Relaxed structures from a DFT study of the Zn vacancy at the threading screw (c-type) dislocation in ZnO (P63mc)

They can include metastable forms and reference structures, such as a clean host or a free molecule. Learned potentials proposed many of the starting structures, and made any amorphous part.

The defect in the dipole's cell (O336Zn335, charge -2), relaxed in r2SCAN:
671
Lattice="17.7143 -19.567 2.6031 20.9673 19.567 -2.603 0 0 10.4225" pbc="T T T"
O 27.666 12.119 -1.493
O 16.545 14.826 -1.474
O 18.089 12.069 -1.435
O 21.262 12.112 -1.286
O 24.467 12.126 -1.305
O 19.662 14.944 -1.214
Zn 14.753 10.272 -1.093
O 22.862 14.952 -1.131
Zn 16.39 7.489 -0.859
Zn 27.715 10.229 -0.917
Zn 16.406 12.962 -0.917
O 21.197 17.775 -0.904
Zn 26.106 7.419 -0.773
Zn 18.016 10.216 -0.811
Zn 19.621 7.42 -0.666
Zn 21.24 10.236 -0.687
Zn 24.478 10.24 -0.72
Zn 26.104 13.043 -0.712
Zn 19.624 13.051 -0.686
Zn 17.996 4.651 -0.568
Zn 22.867 7.429 -0.634
Zn 22.858 13.048 -0.616
Zn 17.996 15.865 -0.639
Zn 21.254 4.636 -0.461
Zn 24.525 4.622 -0.511
Zn 21.231 15.853 -0.454
Zn 19.651 1.873 -0.212
Zn 22.922 1.857 -0.19
O 5.096 4.658 -0.125
Zn 1.808 0.913 0.043
Zn 33.754 0.876 0.021
Zn 37.181 0.901 0.032
Zn 17.971 -0.895 0.119
Zn 21.248 -0.905 0.123
Zn 5.078 0.906 0.073
O 33.9 4.563 0.112
O 8.282 4.789 0.084
Zn 14.625 -0.889 0.201
Zn 24.529 -0.883 0.189
Zn 8.29 0.864 0.186
O 9.751 2.14 0.176
Zn 27.802 -0.788 0.332
O 9.98 7.48 0.419
Zn 16.361 -3.67 0.528
Zn 6.701 3.681 0.491
O 11.47 -4.648 0.622
Zn 26.086 -3.62 0.604
O 11.635 4.656 0.61
O 30.762 4.672 0.619
O 11.594 10.291 0.557
Zn 11.524 1.556 0.763
Zn 32.339 3.452 0.828
O 13.204 7.477 0.786
Zn 27.648 -6.481 0.948
Zn 13.149 -3.598 0.865
O 32.759 -2.029 0.905
Zn 9.81 3.941 0.924
Zn 8.268 6.601 0.853
O 29.237 7.464 0.901
O 14.812 10.272 0.891
O 8.294 -4.613 1.091
Zn 29.238 -3.726 1.053
O 13.438 1.996 1.099
O 14.828 4.697 1.148
O 16.423 7.46 1.121
O 27.64 10.252 1.061
O 16.46 13.02 1.054
Zn 11.577 -6.51 1.238
O 9.96 -1.71 1.201
Zn 30.922 -1.463 1.19
O 27.603 4.662 1.17
Zn 11.527 6.545 1.219
O 26.018 7.456 1.202
O 18.042 10.232 1.164
Zn 30.874 -6.452 1.267
Zn 30.908 6.474 1.306
O 19.623 7.408 1.312
O 22.832 7.43 1.346
O 21.237 10.251 1.292
O 24.436 10.274 1.259
O 19.654 13.079 1.293
O 26.058 13.095 1.27
O 18.079 15.911 1.34
Zn 9.961 -9.342 1.367
O 5.114 -4.612 1.393
O 29.349 1.844 1.395
O 17.996 4.598 1.413
Zn 13.133 9.366 1.371
O 22.85 13.084 1.363
Zn 32.545 -3.863 1.541
Zn 9.986 -3.691 1.51
O 21.228 4.594 1.52
O 24.451 4.606 1.471
Zn 29.312 9.311 1.53
Zn 14.743 12.162 1.503
O 21.262 15.895 1.523
Zn 8.363 -6.517 1.611
O 6.706 -1.802 1.572
O 35.665 -1.776 1.556
Zn 29.3 3.735 1.619
O 3.481 -1.797 1.71
O 16.363 1.766 1.681
O 26.125 1.8 1.675
Zn 13.138 3.835 1.663
Zn 27.691 6.529 1.71
Zn 14.744 6.597 1.655
Zn 16.362 9.354 1.688
Zn 27.681 12.083 1.747
Zn 16.43 14.879 1.721
O 19.615 1.791 1.771
O 22.882 1.784 1.793
Zn 26.072 9.315 1.804
Zn 18.019 12.1 1.801
Zn 17.97 6.514 1.906
Zn 19.617 9.296 1.882
Zn 22.85 9.311 1.926
Zn 21.235 12.112 1.945
Zn 24.469 12.122 1.926
Zn 6.766 -3.736 1.997
O 1.81 0.997 2.028
O 33.722 1.045 2.019
O 37.167 1.008 2.015
Zn 16.333 3.724 2.006
Zn 21.23 6.502 2.017
Zn 24.469 6.507 1.965
Zn 19.619 14.917 2.022
Zn 3.511 -3.723 2.148
O 17.956 -1 2.104
O 21.253 -0.994 2.106
Zn 33.911 -0.94 2.14
O 5.098 0.998 2.063
Zn 26.124 3.723 2.083
Zn 22.853 14.911 2.1
O 14.588 -1.048 2.236
O 24.578 -0.993 2.171
O 8.329 1.024 2.188
Zn 19.595 3.722 2.194
Zn 22.862 3.71 2.214
Zn 8.253 -0.914 2.275
O 27.945 -0.938 2.329
Zn 11.058 -0.639 2.268
Zn 14.639 0.961 2.299
Zn 27.846 1.027 2.316
Zn 21.217 17.7 2.325
O 19.538 -14.927 2.399
O 19.59 -3.761 2.382
O 22.859 -3.746 2.413
Zn 1.843 -0.937 2.435
Zn 5.102 -0.945 2.417
Zn 37.242 -0.938 2.381
O 16.244 -14.953 2.457
O 16.336 -3.76 2.507
Zn 17.98 0.943 2.471
Zn 21.255 0.941 2.51
Zn 24.555 0.956 2.517
O 6.727 3.769 2.483
O 17.92 -12.16 2.598
O 21.18 -12.124 2.586
O 19.565 -9.339 2.631
O 17.958 -6.547 2.61
O 21.203 -6.528 2.565
O 26.128 -3.693 2.581
O 24.407 -12.063 2.719
O 16.324 -9.375 2.737
O 22.807 -9.298 2.675
O 24.462 -6.504 2.674
O 11.521 1.13 2.701
Zn 35.44 1.753 2.746
O 14.656 -12.176 2.769
O 14.731 -6.585 2.811
Zn 19.614 -1.833 2.815
Zn 22.919 -1.814 2.841
Zn 3.439 1.828 2.768
O 32.255 3.577 2.803
O 8.337 6.582 2.831
Zn 17.903 -15.899 2.949
O 26.069 -9.298 2.866
O 27.7 -6.491 2.924
O 13.097 -3.8 2.854
Zn 16.322 -1.813 2.864
O 31.442 -1.03 2.944
Zn 6.683 1.837 2.899
O 9.932 3.865 2.877
Zn 21.166 -15.884 2.962
O 13.1 -9.335 2.995
O 29.384 -3.695 2.978
Zn 26.285 -1.744 2.984
Zn 14.633 -15.951 3.064
O 11.46 -12.126 3.079
Zn 17.989 -4.638 3.126
Zn 21.231 -4.619 3.077
Zn 5.06 4.634 3.091
Zn 16.317 -13.135 3.233
Zn 19.561 -13.1 3.152
Zn 22.791 -13.074 3.217
Zn 19.598 -7.455 3.226
O 11.505 -6.511 3.219
Zn 24.492 -4.582 3.173
Zn 31.968 1.538 3.157
Zn 9.795 1.935 3.214
O 11.589 6.508 3.203
Zn 17.972 -10.308 3.279
Zn 21.193 -10.264 3.256
O 9.892 -9.312 3.346
Zn 16.39 -7.5 3.34
Zn 22.825 -7.411 3.263
O 30.951 -6.472 3.259
Zn 14.791 -4.689 3.319
Zn 33.938 4.484 3.28
O 30.829 6.469 3.29
Zn 24.404 -10.206 3.383
Zn 26.05 -7.4 3.445
Zn 27.721 -4.546 3.428
Zn 13.213 -1.938 3.416
Zn 8.232 4.698 3.386
O 13.199 9.309 3.353
Zn 13.084 -13.188 3.467
Zn 14.743 -10.329 3.454
O 9.788 -3.83 3.481
O 32.647 -3.742 3.516
O 29.254 9.304 3.511
O 14.823 12.122 3.482
Zn 27.645 -10.204 3.639
Zn 13.173 -7.477 3.634
O 8.269 -6.543 3.592
Zn 29.62 -0.931 3.588
O 13.127 3.593 3.633
O 29.057 3.859 3.6
O 14.775 6.464 3.631
Zn 9.916 7.475 3.635
Zn 29.272 -7.371 3.732
O 27.591 6.571 3.691
O 16.404 9.287 3.667
O 27.648 12.109 3.726
O 16.524 14.876 3.681
Zn 11.552 -10.296 3.767
Zn 11.561 -4.631 3.817
Zn 30.873 4.556 3.847
O 26.027 9.334 3.782
Zn 11.543 10.308 3.789
O 18.067 12.076 3.773
Zn 30.87 -4.55 3.855
Zn 11.462 4.656 3.861
O 17.991 6.462 3.886
O 24.42 6.481 3.947
O 19.637 9.269 3.859
O 22.84 9.299 3.907
O 21.255 12.114 3.925
O 24.457 12.147 3.905
Zn 9.964 -7.466 4.005
O 6.701 -3.641 3.987
O 11.369 -1.37 3.977
O 30.259 0.974 4.001
O 16.359 3.648 3.986
O 21.218 6.47 3.996
Zn 13.114 7.467 4.031
O 19.658 14.934 4.001
O 3.494 -3.667 4.128
O 34.228 -0.773 4.122
O 26.001 3.659 4.077
Zn 29.312 7.42 4.115
Zn 14.747 10.273 4.128
O 22.866 14.956 4.08
O 19.581 3.673 4.173
O 22.799 3.67 4.194
Zn 32.553 -1.898 4.267
O 8.197 -0.787 4.255
O 14.606 0.843 4.3
O 27.404 0.764 4.34
Zn 14.678 4.621 4.339
Zn 16.341 7.442 4.35
Zn 27.7 10.222 4.303
Zn 16.396 13.022 4.28
O 21.236 17.766 4.309
Zn 8.29 -4.76 4.368
Zn 9.575 -2.135 4.352
O 1.879 -0.878 4.413
O 5.075 -0.867 4.398
O 37.364 -0.869 4.355
O 17.93 0.888 4.449
Zn 12.767 1.735 4.351
Zn 28.783 2.152 4.427
Zn 26.037 7.486 4.45
Zn 17.989 10.218 4.392
O 21.174 0.888 4.489
O 24.369 0.876 4.49
Zn 27.585 4.782 4.483
Zn 19.585 7.425 4.541
Zn 21.219 10.239 4.525
Zn 24.45 10.268 4.495
Zn 19.611 13.04 4.526
Zn 26.097 13.057 4.501
Zn 5.119 -4.65 4.619
Zn 17.932 4.64 4.645
Zn 22.827 7.445 4.579
Zn 22.846 13.055 4.599
Zn 17.983 15.834 4.591
O 35.669 1.898 4.726
Zn 21.196 4.648 4.749
Zn 24.431 4.652 4.698
O 19.603 -1.88 4.799
O 22.865 -1.878 4.824
Zn 35.696 -1.861 4.77
O 3.507 1.881 4.75
Zn 16.241 1.858 4.808
Zn 21.229 15.846 4.756
O 17.897 -15.815 4.929
O 21.177 -15.81 4.944
Zn 3.475 -1.87 4.947
Zn 6.682 -1.863 4.889
O 16.359 -1.88 4.854
O 6.806 1.874 4.886
O 14.602 -15.844 5.038
O 26.159 -1.87 4.971
Zn 19.553 1.873 4.988
Zn 22.793 1.876 5.027
Zn 25.982 1.88 5.008
O 19.567 -13.048 5.131
O 17.969 -4.666 5.107
O 21.223 -4.654 5.058
O 10.13 1.904 5.145
O 32.473 1.997 5.104
O 5.13 4.648 5.077
O 16.302 -13.073 5.211
O 22.817 -13.024 5.2
O 21.207 -10.242 5.236
O 19.593 -7.458 5.207
O 22.843 -7.431 5.245
O 24.487 -4.643 5.157
Zn 34.041 0.889 5.221
Zn 37.27 0.904 5.225
Zn 17.85 -17.751 5.342
O 17.968 -10.285 5.258
O 16.376 -7.522 5.32
O 14.799 -4.786 5.301
Zn 17.993 -0.892 5.322
Zn 21.239 -0.904 5.325
Zn 1.855 0.912 5.251
Zn 5.129 0.906 5.29
O 34.028 4.678 5.264
O 13.046 -13.124 5.446
O 14.707 -10.299 5.436
O 24.449 -10.213 5.362
O 26.097 -7.429 5.426
O 27.744 -4.622 5.412
O 13.337 -2.131 5.395
Zn 24.501 -0.896 5.362
Zn 14.79 -0.844 5.412
Zn 8.48 0.905 5.392
O 8.392 4.667 5.358
O 29.546 -1.712 5.454
Zn 19.526 -14.961 5.625
O 27.704 -10.227 5.62
O 13.106 -7.48 5.619
Zn 19.604 -3.685 5.611
Zn 22.844 -3.678 5.637
Zn 27.744 -0.834 5.551
O 9.995 7.465 5.617
Zn 16.249 -15.003 5.683
O 11.493 -10.288 5.749
O 29.344 -7.419 5.717
Zn 16.374 -3.672 5.718
Zn 6.724 3.678 5.719
Zn 17.938 -12.177 5.825
Zn 21.17 -12.129 5.814
Zn 17.986 -6.505 5.833
Zn 21.208 -6.485 5.795
O 11.458 -4.65 5.817
O 30.999 -4.598 5.844
Zn 26.081 -3.656 5.808
O 30.772 4.648 5.839
O 11.625 4.657 5.837
O 11.594 10.281 5.769
Zn 19.578 -9.322 5.858
Zn 22.799 -9.285 5.907
Zn 24.446 -6.467 5.901
Zn 30.778 1.283 5.853
Zn 14.7 -12.21 5.98
Zn 24.38 -12.084 5.96
Zn 16.368 -9.385 5.966
O 9.891 -7.469 5.989
Zn 11.569 -1.543 5.976
Zn 32.514 3.699 6.04
Zn 8.322 6.516 6.048
O 13.194 7.461 6.009
Zn 26.038 -9.277 6.091
Zn 14.815 -6.599 6.06
Zn 27.676 -6.443 6.14
Zn 13.278 -3.93 6.142
Zn 29.297 -3.591 6.117
Zn 9.945 3.607 6.07
O 29.232 7.476 6.099
O 14.805 10.275 6.107
Zn 13.16 -9.362 6.223
O 32.715 -1.857 6.207
O 16.499 12.952 6.249
Zn 11.545 -12.184 6.318
O 8.273 -4.69 6.345
O 9.661 -1.987 6.298
O 14.801 4.618 6.314
O 16.403 7.44 6.327
O 27.655 10.289 6.283
Zn 11.566 -6.536 6.423
O 13.126 1.72 6.426
O 28.943 2.02 6.373
O 27.597 4.716 6.449
O 26.018 7.483 6.427
O 18.048 10.198 6.367
Zn 30.876 -6.431 6.523
Zn 11.516 6.518 6.455
Zn 30.902 6.486 6.491
O 19.625 7.403 6.521
O 21.242 10.253 6.505
O 24.44 10.288 6.474
O 19.662 13.077 6.507
O 26.072 13.112 6.482
Zn 9.965 -9.352 6.576
O 5.114 -4.599 6.599
O 17.99 4.611 6.63
O 22.835 7.434 6.559
Zn 13.135 9.353 6.581
O 22.859 13.094 6.577
O 18.096 15.92 6.572
Zn 13.106 3.701 6.731
O 21.226 4.6 6.731
O 24.445 4.609 6.679
Zn 29.318 9.323 6.741
Zn 14.738 12.185 6.688
O 21.275 15.907 6.733
Zn 32.543 -3.746 6.769
O 35.747 -1.813 6.758
Zn 30.967 -1.129 6.786
O 16.381 1.814 6.807
Zn 14.73 6.526 6.829
Zn 8.354 -6.586 6.859
Zn 9.957 -3.825 6.867
O 3.504 -1.793 6.931
O 6.742 -1.757 6.865
Zn 29.308 3.812 6.917
Zn 16.352 9.339 6.886
O 19.6 1.806 6.973
O 22.842 1.799 7.01
O 26.082 1.776 6.978
Zn 27.692 6.59 6.968
Zn 26.083 9.35 7.025
Zn 18.049 12.055 7.013
Zn 16.528 14.777 6.984
Zn 17.965 6.526 7.115
Zn 19.627 9.287 7.095
Zn 22.857 9.316 7.14
Zn 24.484 12.14 7.139
Zn 6.768 -3.713 7.198
O 1.868 0.995 7.239
O 34.059 1.038 7.222
O 37.281 0.997 7.219
Zn 16.328 3.748 7.228
Zn 21.232 6.506 7.232
Zn 24.472 6.511 7.181
Zn 21.248 12.115 7.158
Zn 19.643 14.92 7.231
O 17.952 -17.684 7.324
O 17.966 -0.984 7.312
O 21.224 -0.982 7.313
Zn 34.08 -0.915 7.327
O 5.149 1.008 7.277
Zn 26.116 3.716 7.295
Zn 22.869 14.926 7.312
Zn 3.514 -3.72 7.367
O 14.743 -1.009 7.416
O 24.482 -0.991 7.355
O 8.517 1.062 7.429
Zn 19.592 3.734 7.401
Zn 22.859 3.723 7.438
O 27.766 -1 7.548
Zn 8.457 -0.945 7.491
Zn 12.036 0.643 7.491
Zn 14.833 0.928 7.505
Zn 21.201 17.713 7.535
O 19.57 -14.923 7.607
O 19.582 -3.755 7.594
O 22.82 -3.752 7.619
Zn 5.124 -0.933 7.647
Zn 37.298 -0.944 7.596
O 30.972 0.635 7.614
O 16.297 -14.929 7.665
O 16.341 -3.758 7.71
Zn 1.869 -0.937 7.656
Zn 21.225 0.948 7.727
Zn 24.489 0.947 7.738
Zn 17.977 0.958 7.67
Zn 27.885 1.016 7.657
O 6.752 3.768 7.701
O 17.94 -12.15 7.807
O 21.198 -12.133 7.796
O 19.573 -9.344 7.84
O 17.96 -6.55 7.817
O 21.198 -6.54 7.776
O 26.038 -3.738 7.79
O 24.444 -12.121 7.938
O 16.336 -9.363 7.946
O 22.816 -9.328 7.888
O 24.44 -6.534 7.883
O 11.557 -1.121 7.924
O 14.692 -12.135 7.964
O 14.745 -6.575 8.038
Zn 19.605 -1.83 8.035
Zn 3.49 1.838 7.977
Zn 35.648 1.797 8.027
O 32.428 3.706 8.005
O 8.354 6.586 8.026
O 26.061 -9.343 8.07
O 27.659 -6.584 8.115
O 13.149 -3.851 8.094
O 29.169 -3.873 8.076
Zn 16.384 -1.828 8.136
Zn 22.858 -1.827 8.06
Zn 6.778 1.821 8.051
O 10 3.809 8.062
Zn 17.936 -15.895 8.157
Zn 21.191 -15.884 8.17
O 13.1 -9.326 8.204
Zn 26.096 -1.796 8.182
Zn 32.429 1.711 8.21
Zn 14.688 -15.929 8.259
O 11.469 -12.116 8.301
Zn 17.99 -4.646 8.328
Zn 21.205 -4.635 8.291
Zn 5.09 4.631 8.315
Zn 16.334 -13.117 8.436
Zn 19.573 -13.1 8.363
Zn 22.802 -13.089 8.433
Zn 19.594 -7.464 8.438
O 11.5 -6.494 8.407
Zn 24.414 -4.623 8.395
O 31.03 -2.064 8.445
Zn 13.284 -1.923 8.444
O 11.59 6.518 8.439
Zn 17.978 -10.305 8.493
Zn 21.193 -10.276 8.468
Zn 22.808 -7.442 8.477
O 30.925 -6.441 8.496
Zn 8.299 4.689 8.524
O 30.845 6.467 8.474
Zn 24.408 -10.259 8.593
O 9.893 -9.288 8.558
Zn 16.401 -7.499 8.566
Zn 14.843 -4.695 8.606
Zn 29.147 -1.945 8.626
Zn 9.888 1.948 8.623
Zn 34.087 4.562 8.553
O 13.199 9.319 8.563
Zn 13.134 -13.112 8.689
Zn 14.754 -10.301 8.668
Zn 26.009 -7.461 8.656
Zn 27.552 -4.69 8.651
O 32.782 -3.95 8.704
O 13.315 3.837 8.704
O 29.261 9.286 8.72
O 14.829 12.117 8.676
Zn 27.649 -10.225 8.846
Zn 13.169 -7.466 8.836
O 8.316 -6.452 8.835
O 9.959 -3.582 8.838
O 14.83 6.549 8.811
Zn 29.268 -7.376 8.944
O 29.311 3.543 8.887
O 27.668 6.454 8.939
Zn 9.916 7.474 8.855
O 16.426 9.318 8.869
Zn 11.551 -10.279 8.98
Zn 30.864 -4.425 8.993
Zn 11.538 4.637 9.033
O 26.058 9.291 9
Zn 11.538 10.296 8.996
Zn 11.623 -4.645 9.071
Zn 30.983 4.577 9.067
O 18.018 6.471 9.099
O 19.657 9.264 9.073
O 22.856 9.286 9.118
Zn 9.978 -7.447 9.237
O 6.732 -3.634 9.177
O 11.735 1.383 9.197
O 16.409 3.65 9.22
O 21.247 6.461 9.21
O 24.456 6.457 9.158
Zn 13.134 7.475 9.224
O 3.516 -3.661 9.345
O 34.132 -0.786 9.321
O 26.091 3.639 9.273
Zn 29.342 7.407 9.348
Zn 32.648 -2.073 9.391
O 19.633 3.669 9.383
O 22.866 3.661 9.416
Zn 8.408 -4.608 9.54
O 8.47 -0.825 9.494
O 14.916 0.798 9.487
Zn 6.753 -7.429 9.556
Zn 10.299 -1.722 9.552
O 1.883 -0.881 9.635
O 5.146 -0.875 9.625
O 37.323 -0.867 9.575
O 27.921 0.879 9.627
Zn 13.532 2.144 9.578
Zn 27.797 4.578 9.624
Zn 14.814 4.769 9.593
O 18.046 0.879 9.652
O 21.273 0.889 9.709
O 24.545 0.884 9.716
Zn 5.159 -4.628 9.832
Zn 29.77 1.807 9.927
O 19.601 -1.873 10.019
O 22.895 -1.863 10.047
Zn 6.835 -1.841 9.996
Zn 35.643 -1.84 9.998
O 35.495 1.839 10.013
O 3.459 1.88 9.961
O 6.719 1.89 10.041
O 17.943 -15.809 10.141
Zn 3.511 -1.856 10.149
O 16.298 -1.865 10.122
Zn 26.259 1.842 10.107
Zn 16.428 1.874 10.128
O 14.686 -15.818 10.25
O 21.205 -15.802 10.153
O 26.203 -1.83 10.177
O 31.992 1.826 10.164
O 19.577 -13.033 10.344
O 17.95 -4.653 10.314
O 21.222 -4.643 10.273
O 16.323 -13.043 10.42
O 22.823 -13.027 10.414
O 21.205 -10.235 10.449
O 19.584 -7.444 10.42
O 24.494 -4.628 10.378
O 12.981 -1.892 10.374
O 17.96 -10.255 10.473
O 16.341 -7.468 10.544
O 22.839 -7.424 10.457
Zn 17.931 -17.742 10.564
O 14.712 -10.269 10.649
O 24.442 -10.218 10.572
O 26.075 -7.445 10.638
O 14.698 -4.665 10.576
O 27.707 -4.666 10.635
O 29.389 -1.924 10.622
O 13.089 -13.078 10.671
Zn 19.564 -14.945 10.838
O 27.696 -10.232 10.831
O 13.092 -7.463 10.818
Zn 19.595 -3.682 10.825
Zn 16.321 -14.965 10.894
O 29.323 -7.432 10.932
Zn 22.844 -3.669 10.857
Zn 17.957 -12.148 11.039
Zn 21.184 -12.122 11.027
O 11.494 -10.273 10.959
Zn 21.204 -6.477 11.009
O 30.973 -4.616 11.015
Zn 19.58 -9.309 11.073
Zn 22.801 -9.28 11.118
Zn 17.978 -6.49 11.053
Zn 24.441 -6.457 11.116
Zn 14.74 -12.166 11.21
Zn 24.396 -12.094 11.161
Zn 16.363 -9.339 11.181
O 9.9 -7.455 11.214
Zn 26.029 -9.291 11.307
Zn 14.764 -6.514 11.258
Zn 13.158 -9.337 11.436
Zn 11.552 -12.168 11.522
O 17.881 -17.698 12.549
